Calculated properties

r²SCAN-D4/SMD//B3LYP-D4 run on HF2⁻ attack on the germanium model cluster Ge(GeH3)2(OH)-H in water with cleavage of the Ge–H bond, 1 M etchant, 3 more waters treated explicitly, associative channel (remark: this method missed its lab check; ωB97M-V's barriers for Ge and SiGe are far above those from measured etch rates) finished: Gibbs free energy barrier at 25 °C (largest rise from the reactants or any preceding minimum) = 99.2 kJ/mol, log10 k (Eyring, per bond, k in s⁻¹, 25 °C, 1 M etchant) = -4.6
PBEsol ΔSCF on HSE06 geometries run on HfO2/SiO2 on Si(001), O atom (bonded to 2 Si at 1.64 to 1.66 Å with an angle of 140°; 5.8 Å from the defect's centre; 1.0 Å into the amorphous SiO2 from the Si/SiO2 interface at the channel's upper face) at interstitial H (charge +1; 0.9 Å into the Si from the Si/SiO2 interface at the channel's upper face) in a stack (remark: atoms' shifts narrowly missed their lab check; one small model of the interface) finished: ΔEB(O 1s) relative to the average inside the defect-free amorphous SiO2 on the upper channel surface = -0.52 eV, initial-state part of the O 1s shift (relative to the mean line inside the amorphous SiO2 on the channel's upper face without the defect) = 0.31 eV, final-state (screening) part of the O 1s shift (relative to the mean line inside the amorphous SiO2 on the channel's upper face without the defect) = -0.83 eV